Simulation summary

- amorphous Ga-Zn-O with Ga:Zn = 1:1, O atom (neighbours Ga at 1.83 Å (which has 4 O), Ga at 1.90 Å (4 O), Ga at 1.93 Å (5 O)), defect-free, quenched sample 7, 1 eV broadening, energy scale calibrated to ZnO's measured peak: r2SCAN with half a core hole (remark: not checked against measurements; a learned potential made the glass) σ_peak (O K-edge absorption, 1st of 2 peaks) 1.45 Mb, O K-edge XAS intensity at the top of peak 2 of 2 (as a cross section) 0.68 Mb
- amorphous In-Ga-Zn oxide (In:Ga:Zn = 5:1:6), O atom (neighbours In at 2.08 Å (which has 5 O), In at 2.17 Å (5 O), In at 2.18 Å (5 O), In at 2.32 Å (6 O)), defect-free, quenched sample 6, 1 eV broadening, energy scale calibrated to ZnO's measured peak: LAK with a full core hole on r2SCAN geometries (remark: not checked against measurements; a learned potential made the glass) σ_peak (O K-edge absorption, 1st of 3 peaks) 1.04 Mb, O K-edge XAS intensity at the top of peak 2 of 3 (as a cross section) 0.69 Mb, σ_abs at the 3rd of 3 O K-edge peaks 0.66 Mb